When the reactant complex of the gas-phase silylation CoCl2 + SiH4 → Co(SiH3)Cl + HCl (quartet) is calculated with ωB97X-D3(BJ), the separation of the hydrogen and chlorine atoms between which the reaction forms a bond is 3.12 Å and the Mayer bond order of the H–Cl bond formed in the reaction is 0.00.
When the transition state of the gas-phase reaction SiCl(CH3)3 + cyclo[NHSiH2NHSiH2] → Si(CH3)3(cyclo[NSiH2NHSiH2]) + HCl (singlet path; second reactant: a molecular model of a silazane ring of two Si; surface modeled: silicon nitride) is calculated with ωB97X-D3(BJ), the r_H–Cl (forming bond) is 2.17 Å and the MBO of the forming H–Cl bond is 0.10.
When an intermediate complex in the gas-phase protolytic reaction between TaCl₅ and N₂H₄ forming Ta(NH₂NH)Cl₄ and HCl (singlet, whose only reacting bonds are the old H-N and the new Ta-N) is calculated with ωB97X-D3(BJ), the separation of the hydrogen and chlorine atoms between which the reaction forms a bond is 1.95 Å and the Mayer bond order of the H–Cl bond formed in the reaction is 0.30.
When the saddle point of the gas-phase MoOCl₄ + HOSiH₂OSiH₂OH → MoO(OSiH₂OSiH₂OH)Cl₃ + HCl reaction (singlet path; second reactant: a molecular model of a pair of neighbouring silanols; surface modeled: silica) is calculated with ωB97X-D3(BJ), the r_H–Cl (forming bond) is 1.53 Å and the MBO of the forming H–Cl bond is 0.55.
We ran ωB97X-D3(BJ) on the pre-reactive complex for the protonolysis reaction CuCl + N₂H₄ → Cu(NH₂NH) + HCl in the gas phase (singlet) and found that its separation of the hydrogen and chlorine atoms between which the reaction forms a bond is 4.45 Å and its Mayer bond order of the H–Cl bond formed in the reaction is 0.00.
When the transition state of the gas-phase silylation CoCl2 + SiH4 → Co(SiH3)Cl + HCl (quartet path) is calculated with ωB97X-D3(BJ), the r_H–Cl (forming bond) is 1.42 Å and the MBO of the forming H–Cl bond is 0.61.
When the gas-phase protonolysis TS for RhCl(CO)₂ + CH₃CH(CH₃)OH → Rh(CH₃CH(CH₃)O)(CO)₂ + HCl (singlet path) is calculated with ωB97X-D3(BJ), the r_H–Cl (forming bond) is 1.51 Å and the MBO of the forming H–Cl bond is 0.62.
We ran ωB97X-D3(BJ) on the first-order saddle point on the gas-phase protolysis pathway from HfCl₄ + N₂H₄ to Hf(NH₂NH)Cl₃ + HCl (singlet path) and found that its r_H–Cl (forming bond) is 1.32 Å and its MBO of the forming H–Cl bond is 0.88.
When the transition state of the gas-phase reaction HfCpCl3 + C6H5OH → Hf(OC6H5)CpCl2 + HCl (singlet path; second reactant: a molecular model of a phenolic hydroxyl; surface modeled: an oxidised carbon mask, or a resist) is calculated with ωB97X-D3(BJ), the r_H–Cl (forming bond) is 1.38 Å and the MBO of the forming H–Cl bond is 0.76.
We ran ωB97X-D3(BJ) on the transition state of the gas-phase protolysis SiH2Cl2 + H2O2 → SiH2ClOOH + HCl (singlet path) and found that its r_H–Cl (forming bond) is 1.66 Å and its MBO of the forming H–Cl bond is 0.41.
When the saddle point of the gas-phase WCl₅ + HOSiH₂OSiH₂OH → W(OSiH₂OSiH₂OH)Cl₄ + HCl reaction (doublet path; second reactant: a molecular model of a pair of neighbouring silanols; surface modeled: silica) is calculated with ωB97X-D3(BJ), the r_H–Cl (forming bond) is 1.48 Å and the MBO of the forming H–Cl bond is 0.60.
When the pre-reactive complex for the protonolysis reaction MoOCl₃ + CH₃OH → MoO(CH₃O)Cl₂ + HCl in the gas phase (doublet) is calculated with ωB97X-D3(BJ), the separation of the hydrogen and chlorine atoms between which the reaction forms a bond is 2.49 Å and the Mayer bond order of the H–Cl bond formed in the reaction is 0.03.
We ran ωB97X-D3(BJ) on the pre-reactive complex for the protonolysis reaction Al(CH₃)₂Cl + N₂H₄ → Al(NH₂NH)(CH₃)₂ + HCl in the gas phase (singlet) and found that its separation of the hydrogen and chlorine atoms between which the reaction forms a bond is 2.55 Å and its Mayer bond order of the H–Cl bond formed in the reaction is 0.05.
When the pre-reaction complex of the gas-phase silylation IrCl₃ + SiH₄ → Ir(SiH₃)Cl₂ + HCl (triplet) is calculated with ωB97X-D3(BJ), the separation of the hydrogen and chlorine atoms between which the reaction forms a bond is 2.63 Å and the Mayer bond order of the H–Cl bond formed in the reaction is 0.00.
When the gas-phase reaction HCl + Si(O)(OSiH3)2 → SiCl(OH)(OSiH3)2 (second reactant: a molecular model of a silanone, which is an Si=O; surface modeled: silica) is calculated with ωB97X-D3(BJ), the internuclear distance R(H-Cl) of the ruptured bond in the reaction product is 3.31 Å, the Mayer's bond order for the ruptured hydrogen-chlorine bond in the reaction product is 0.00, the length of the newly formed H–O bond in the product is 0.96 Å, the Mayer bond index for the H-O bond formed in the product is 0.93, the length of the newly formed Si–Cl bond in the product is 2.06 Å and the Mayer bond index for the Si-Cl bond formed in the product is 1.12.
When the transition state of the gas-phase addition MoO2(acac)2 + HCl → MoO(acac)2(OH)Cl (singlet path; acac: acetylacetonate) is calculated with ωB97X-D3(BJ), the bond-breaking H···Cl distance is 1.88 Å, the Mayer bond order of the breaking H–Cl bond is 0.24, the r_Mo–Cl (forming bond) is 3.19 Å, the MBO of the forming Mo–Cl bond is 0.35, the r_H–O (forming bond) is 1.03 Å and the MBO of the forming H–O bond is 0.73.
When the reactant complex of the gas-phase protolysis AlCl3 + CH3OH → Al(CH3O)Cl2 + HCl (singlet) is calculated with ωB97X-D3(BJ), the separation of the hydrogen and chlorine atoms between which the reaction forms a bond is 2.94 Å and the Mayer bond order of the H–Cl bond formed in the reaction is 0.00.
When the first-order saddle point on the gas-phase protolysis pathway from SiHCl₃ + CH₃OH to SiHCl₂OCH₃ + HCl (singlet path) is calculated with ωB97X-D3(BJ), the r_H–Cl (forming bond) is 1.72 Å and the MBO of the forming H–Cl bond is 0.37.
We ran ωB97X-D3(BJ) on an intermediate complex in the gas-phase protolytic reaction between NbCl₅ and N₂H₄ forming Nb(NH₂NH)Cl₄ and HCl (singlet, whose only reacting bonds are the old H-N and the new Nb-N) and found that its separation of the hydrogen and chlorine atoms between which the reaction forms a bond is 1.95 Å and its Mayer bond order of the H–Cl bond formed in the reaction is 0.29.
When the TS of the silylation MoOCl₄(g) + SiH₄(g) → MoO(SiH₃)Cl₃(g) + HCl(g) (singlet path) is calculated with ωB97X-V, the r_H–Cl (forming bond) is 1.70 Å and the MBO of the forming H–Cl bond is 0.31.
When the TS of the silylation MoOCl₄(g) + SiHCl₃(g) → MoO(SiCl₃)Cl₃(g) + HCl(g) (singlet path) is calculated with ωB97X-V, the r_H–Cl (forming bond) is 1.67 Å and the MBO of the forming H–Cl bond is 0.32.
When the TS of the silylation MoO₂Cl₂(g) + SiH₄(g) → MoO₂(SiH₃)Cl(g) + HCl(g) (singlet path) is calculated with ωB97X-D3(BJ), the r_H–Cl (forming bond) is 1.45 Å and the MBO of the forming H–Cl bond is 0.55.
When the first-order saddle point on the gas-phase protolysis pathway from ScCl₃ + HCOOH to Sc(HCOO)Cl₂ + HCl (singlet path) is calculated with ωB97X-D3(BJ), the r_H–Cl (forming bond) is 1.36 Å and the MBO of the forming H–Cl bond is 0.79.
We ran ωB97X-D3(BJ) on the gas-phase protolysis Ni(tmeda)Cl2 + HCOOH → Ni(tmeda)(HCOO)Cl + HCl (tmeda: tetramethylethylenediamine) and found that its r(H–Cl) for the bond formed in the second product is 1.28 Å and its Mayer bond order between the newly bonded H and Cl atoms in the second product is 0.99.
When the transition state of the gas-phase reaction HfCpCl3 + SiH3NHSiH3 → Hf(N(SiH3)2)CpCl2 + HCl (singlet path; second reactant: a molecular model of an imide bridge; surface modeled: silicon nitride) is calculated with ωB97X-D3(BJ), the r_H–Cl (forming bond) is 1.37 Å and the MBO of the forming H–Cl bond is 0.76.
When the precomplex for the vapor-phase conversion of MoCl₅ and SiH₃NHSiH₃ into Mo(N(SiH₃)₂)Cl₄ and HCl (doublet; second reactant: a molecular model of an imide bridge; surface modeled: silicon nitride) is calculated with ωB97X-D3(BJ), the separation of the hydrogen and chlorine atoms between which the reaction forms a bond is 2.52 Å and the Mayer bond order of the H–Cl bond formed in the reaction is 0.00.
When the reactant complex of the gas-phase protolysis TiCpCl3 + HCOOH → Ti(HCOO)CpCl2 + HCl (singlet) is calculated with ωB97X-D3(BJ), the separation of the hydrogen and chlorine atoms between which the reaction forms a bond is 2.33 Å and the Mayer bond order of the H–Cl bond formed in the reaction is 0.08.
When the first-order saddle point on the gas-phase reaction path from WCl₅ + B(OH)(OSiH₃)₂ to W(OB(OSiH₃)₂)Cl₄ + HCl (doublet path; second reactant: a molecular model of boron's hydroxyl; surface modeled: silica) is calculated with ωB97X-D3(BJ), the r_H–Cl (forming bond) is 1.47 Å and the MBO of the forming H–Cl bond is 0.63.
When the first-order saddle point on the gas-phase reaction path from HfCl₄ + Si(OH)(OSiH₃)₃ to Hf(OSi(OSiH₃)₃)Cl₃ + HCl (singlet path; second reactant: a molecular model of a lone silanol; surface modeled: silica) is calculated with ωB97X-D3(BJ) (remark: another of the model's groups binds in the highest saddle, which may lie too low), the r_H–Cl (forming bond) is 1.41 Å and the MBO of the forming H–Cl bond is 0.69.
When the transition state of the gas-phase reaction HCl + SiF(OSiH3)3 → HF + SiCl(OSiH3)3 (singlet path; second reactant: a molecular model of a fluoride; surface modeled: silica) is calculated with ωB97X-D3(BJ), the bond-breaking H···Cl distance is 1.72 Å, the Mayer bond order of the breaking H–Cl bond is 0.31, the bond-breaking Si···F distance is 1.94 Å, the Mayer bond order of the breaking Si–F bond is 0.55, the r_H–F (forming bond) is 1.02 Å and the MBO of the forming H–F bond is 0.66.
We ran ωB97X-D3(BJ) on the pre-reactive complex for the protonolysis reaction ScCl₃ + N₂H₄ → Sc(NH₂NH)Cl₂ + HCl in the gas phase (singlet) and found that its separation of the hydrogen and chlorine atoms between which the reaction forms a bond is 2.82 Å and its Mayer bond order of the H–Cl bond formed in the reaction is 0.03.
When the pre-reactive complex for the protonolysis reaction MoO₂Cl₂ + CH₃OH → MoO₂(CH₃O)Cl + HCl in the gas phase (singlet) is calculated with ωB97X-D3(BJ), the separation of the hydrogen and chlorine atoms between which the reaction forms a bond is 2.59 Å and the Mayer bond order of the H–Cl bond formed in the reaction is 0.00.